Formula & Symmetry & Case & experiment & Theory & Remark & Result \\
\hline
TaTiC (31-1) surface & C2/m & - & - & r²SCAN & - & E_vac − EF 4.46 eV \\
Zn7MgCu16Ge8S32 (111) surface & P-42m & - & - & r²SCAN & may be polar & surface formation energy 0.59 J m⁻² \\
Ga7InSb8 & F-43m & Fe in an interstitial position & - & the study of a defect (r²SCAN+rVV10, against HSE06's band edges) & - & E_form (mid-gap Fermi level, growth conditions favoring the defect) 2.31 eV; energy to form the interstitial from its elemental reservoir at a mid-gap Fermi level 2.26 eV \\
Li2Zn2TeO6 & C2/m & - & - & HSE06 & - & calculated lowest direct bandgap 4.28 eV \\
HgLi2GeSe4 & I-42m & - & - & r²SCAN+rVV10 & - & shear modulus G 15 GPa; E-modulus 40 GPa \\
YCu2Te3 & C2/m & (40-1) surface & - & r²SCAN+rVV10 & - & E_vac − EF 5.16 eV \\
Cd4HgS5 & R3m & Zn in an interstitial position & - & r²SCAN+rVV10 & with the framework broken & Zn–host binding energy for a single guest atom -0.57 eV \\
AgCd2GaSe4 & I-42m & - & AgCd2GaSe4 (orthorhombic wurtzite superstructure): density 5.763 g/cm³ (calculated from lattice parameters) & r²SCAN+rVV10 & - & D_calc 5.65 g/cm³; cohesive energy per atom 3.08 eV/atom \\
rhombohedral Sb (11-20) surface & - & - & Sb (R-3m): work function 4.55 eV (polycrystal, preferred literature value) & r²SCAN+D4 & - & E_vac − EF 4.57 eV \\
Hf2ScN2 & Immm & - & - & GGA-PBEsol & - & average volume per atom 13.8 Å^3/atom \\
V24Bi7LuO72 & C2 & - & - & r²SCAN & - & total magnetic moment per atom 0.00 μB per atom \\
CeSrO3 & R-3 & - & - & r²SCAN & - & shear modulus G 40 GPa; E-modulus 105 GPa \\
ZnLa2O4 & Cmce & - & - & HSE06 & - & calculated band gap 3.12 eV \\
CuRhSr & Imma & - & - & r²SCAN & - & total magnetic moment per atom 0.00 μB per atom \\
Pd4CaSb2 & P42/mnm & - & - & r²SCAN & - & total magnetic moment per atom 0.00 μB per atom \\
GaAuLi & P63/mmc & - & - & r²SCAN & - & D_calc 9.42 g/cm³; energy above the convex hull of competing phases -42 meV/atom; cohesive energy per atom 3.11 eV/atom; total density of states (TDOS) at EF 0.27 per eV per atom \\
Zr5As2Te4 & C2/m & - & - & r²SCAN+rVV10 & - & D_calc 6.79 g/cm³; energy above the convex hull of competing phases -6 meV/atom; cohesive energy per atom 5.35 eV/atom; total density of states (TDOS) at EF 0.61 per eV per atom \\
BaLaSn & I4/mmm & (001) surface & - & r²SCAN & on (001), C next to Ba, H to Sn & final-state energy for CH4 dissociation onto adjacent sites (r2SCAN) 1.27 eV \\
Ti2V2Ru & I4/mmm & (001) surface & - & r²SCAN & - & surface formation energy 2.36 J m⁻² \\
MgBa2As2 & Ibam & - & - & HSE06 & - & calculated lowest direct bandgap 1.27 eV; bandgap calculated with spin–orbit coupling (SOC) 1.27 eV \\
AlRuTi2 & P4/mmm & - & - & r²SCAN & the magnetic order is undecided & site magnetic moment (max.) 0.18 μB; volume magnetization μ0M 0.00 T; magnitude of the spin polarisation of the Fermi-level density of states 0.00 %; min(E_non-FM) − EFM -2 meV per magnetic atom \\
V4SiC3 & P63/mmc & neutral C vacancy & - & r²SCAN & - & change in total cell magnetization due to one vacancy 0.00 μB \\
SnCu8 & I4/mmm & - & - & r²SCAN+rVV10 & - & elongation of the equilibrium morphology 1.04; flatness of the Wulff construction 1; dominant facet family's share of the equilibrium crystal shape (ECS) area 44 %; area-averaged γ of the equilibrium crystal shape (ECS) 1.57 J m⁻²; E_form (5 nm NP) 0.183 eV/atom; sphericity Ψ of the equilibrium particle shape 0.95 \\
Sn23IrRh36 & R3 & - & - & r²SCAN & - & average volume per atom 17.7 Å^3/atom \\